We ran r2SCAN meta-GGA on BiZrO4 (bismuth zirconium oxide) (space group Cmmm) and found that its ⟨V_Bader⟩(Bi) is 15.0 Å³, its ⟨V_Bader⟩(Zr) is 10.6 Å³ and its ⟨V_Bader⟩(O) is 14.7 Å³.

We ran r2SCAN meta-GGA on AuRhSnS3 (gold rhodium tin sulfide) (space group Cmcm) and found that its mean net atomic charge of Au from Bader analysis is -0.14 e, its mean net atomic charge of Rh from Bader analysis is 0.63 e, its mean net atomic charge of Sn from Bader analysis is 1.26 e and its mean net atomic charge of S from Bader analysis is -0.58 e.

When Sr3Pt2Sb4 (strontium platinum antimonide) (space group C2/m) is calculated with r2SCAN+rVV10, the ⟨V_Bader⟩(Sr) is 19.8 Å³, the ⟨V_Bader⟩(Pt) is 28.1 Å³ and the ⟨V_Bader⟩(Sb) is 32.6 Å³.

We ran r2SCAN meta-GGA on Zr3Ni6Si2 (zirconium nickel silicide) (space group Im-3m) and found that its ⟨V_Bader⟩(Zr) is 15.0 Å³, its ⟨V_Bader⟩(Ni) is 12.5 Å³ and its ⟨V_Bader⟩(Si) is 15.2 Å³.